Calculated properties

crystal, symmetry, case, theory, remark, result
As1 Cd1 Pb1 Sb1, I2_12_12_1, -, revTPSS, -, density of states N(E) averaged over approximately EF ± 0.4 eV 0.183 states/eV per atom
Mg1 Pd1 Rh1 Zn1, F-43m, -, BEEF-vdW, -, density of states N(E) averaged over approximately EF ± 0.4 eV 0.315 states/eV per atom
Lu1 Pd2 Si1, Pnma, "(100)-oriented surface, 7.1 Å thin film", PBEsol, -, WF 4.7 eV
O6 Sn1 V2, Cm, -, MACE-MPA-0 (machine-learned potential), -, ΘD (elastic) 472.1 K
Hf2 Se8 Sn1 Zr1, P2/m, "arsenic dopant on a selenium site (site 3 of 4), on 1 of 16 sublattice sites", SevenNet-l3i5+D3(BJ) (machine-learned potential), -, ΔE_sub 1.2 eV
Hf1 Si2, C2/c, "lead dopant on a silicon site (next to 6 Hf and 2 Si), on 1 of 20 sublattice sites", r²SCAN+rVV10, -, density of states N(E) averaged over approximately EF ± 0.4 eV 0.256 states/eV per atom
Fr1 Lu1 S2, P6_3/mmc, "(11-20)-oriented surface, 9.9 Å thin film", PBEsol, -, E_vac − E_CBM 1.9 eV
B1 N1 Zr2, Cmcm, "(001)-oriented surface, 6.4 Å thin film", r2SCAN, -, calculated electronic band gap 0.0 eV
Bi1 O4 P1, Cmcm, "(100)-oriented surface, 10.5 Å thin film", TM, -, ionization energy 7.3 eV
Co1 Ru1 Si2 Ta2, R-3m, -, PBEsol, without LO-TO splitting, highest Γ-point phonon frequency 330 cm-1
Al3 Ga3 In1 N7, R3m, "neutral nitrogen vacancy defect (site 2 of 7), 42-atom supercell, elemental reference states", HSE06, doubtful: it includes the strain energy of another functional's geometry, ΔEf 3.6 eV
V2AlC MAX phase, P63/mmc, "Ag substituting for Al, 1 in 8", vdW-DF2, -, density of states N(E) averaged over approximately EF ± 0.4 eV 0.609 states/eV per atom